Calculated properties

- DySnGe [Cmcm]: DFT (r2SCAN) formation energy -0.69 eV atom⁻¹
- PrSmCl3 [C2/m]: r2SCAN+rVV10 formation energy -2.24 eV atom⁻¹